Computed values

orthorhombic Ta3WMo2 (space group Amm2), neutral missing Ta atom (next to 2 Mo, 4 Ta and 2 W), 36-atom cell, chemical potentials of the pure elements by r2SCAN → formation energy E_f 4.09 eV
TiOsP (space group P31m), neutral Os vacancy, 27-atom cell, from the pure elements by PET-MAD-S 1.6 (machine-learned potential) → formation energy E_f 1.06 eV
rhombohedral KInS2 (space group R-3m), neutral In antisite on the K site, 28-atom cell, chemical potentials of the pure elements by PBE → formation energy E_f 1.73 eV
HfTa2ZrSi4 (space group Pmm2), neutral Hf-on-Ta antisite (site 1 of 2), 32-atom cell, from the pure elements by LDA → formation energy E_f -0.27 eV
orthorhombic In3P2As (space group Pmm2), neutral missing In atom (site 1 of 4), 24-atom cell, chemical potentials of the pure elements by PBEsol (remark: doubtful) → formation energy E_f 3.81 eV
orthorhombic TiGeSi (space group F222), neutral missing Ti atom (next to 4 Ge and 6 Si), 36-atom cell, chemical potentials of the pure elements by PET-MAD-S 1.6 (machine-learned potential) → formation energy E_f 3.53 eV
SnSiO4 (space group P-421m), neutral Si vacancy, 24-atom cell, from the pure elements by SevenNet-l3i5 (machine-learned potential) → formation energy E_f 12.91 eV
cubic CsK3IBr3 (space group Pm-3m), neutral missing K atom, 32-atom cell, chemical potentials of the pure elements by PET-OMat-S (machine-learned potential) → formation energy E_f 2.70 eV
monoclinic Bi2Sb2Se3Te3 (space group Cm), neutral missing Se atom (site 2 of 3), 30-atom cell, chemical potentials of the pure elements by r²SCAN+D3(BJ) → formation energy E_f 2.19 eV
hexagonal ThCu2H2 (space group P6/mmm), neutral missing Cu atom, 30-atom cell, chemical potentials of the pure elements by LDA (remark: doubtful: it includes the strain energy of another functional's geometry) → formation energy E_f 0.91 eV
orthorhombic Ti3WCN (space group Imm2), neutral C self-interstitial, 30-atom cell, chemical potentials of the pure elements by LDA (remark: doubtful: it includes the strain energy of another functional's geometry) → formation energy E_f -1.86 eV
cubic Ca6N2SbAs (space group Fm-3m), neutral O interstitial, 30-atom cell, chemical potentials of the pure elements by MACE-MPA-0+D3(BJ) (machine-learned potential) → formation energy E_f -3.06 eV
orthorhombic Ba3AlAs3 (space group Cmce), neutral Cu interstitial, 28-atom cell, chemical potentials of the pure elements by PBEsol+D3(BJ) (remark: doubtful: it includes the strain energy of another functional's geometry) → formation energy E_f 1.02 eV
AgSnSe2 (space group R-3m), neutral Sn vacancy, 28-atom cell, from the pure elements by PBEsol (remark: doubtful: it includes the strain energy of another functional's geometry) → formation energy E_f 1.92 eV
HfTe2, neutral Te antisite on the Hf site in a sheet, in the hafnium-rich limit, using a cell of 36 atoms by LDA (remark: doubtful: it includes the strain energy of another functional's geometry) → formation energy E_f 4.38 eV
rhombohedral SnSiGe2 (space group R3m), neutral O interstitial, 32-atom cell, chemical potentials of the pure elements by PBEsol → formation energy E_f -2.53 eV
Ti3Co20B6 (space group Fm-3m), neutral Ti interstitial, 29-atom cell, from the pure elements by MACE-MPA-0 (machine-learned potential) → formation energy E_f 0.86 eV
In3AlNP3 (space group Amm2), neutral In vacancy (next to 2 N and 2 P), 32-atom cell, from the pure elements by PET-OMat-S (machine-learned potential) → formation energy E_f 4.26 eV
trigonal Sn3S5Se (space group P3m1), neutral missing S atom (site 2 of 5), 36-atom cell, chemical potentials of the pure elements by PBE+D3(BJ) → formation energy E_f 1.79 eV
trigonal In3GaAl2N6 (space group P3m1), neutral H interstitial, 36-atom cell, chemical potentials of the pure elements by LDA (remark: doubtful: it includes the strain energy of another functional's geometry) → formation energy E_f 1.24 eV
MgCu2 (space group Fd-3m), neutral Mg-on-Cu antisite, 24-atom cell, Cu-rich by r2SCAN → formation energy E_f 0.89 eV
HfWO4 (space group P4/mmm), neutral W vacancy, 24-atom cell, from the pure elements by PET-OMAD-S (machine-learned potential) → formation energy E_f -1.26 eV
HfTi5N6 (space group P-3m1), neutral Ti vacancy (site 1 of 3), 48-atom cell, from the pure elements by PBEsol → formation energy E_f 3.97 eV
tetragonal LaYSi (space group I4/mmm), neutral Si self-interstitial, 30-atom cell, chemical potentials of the pure elements by PBEsol → formation energy E_f -0.20 eV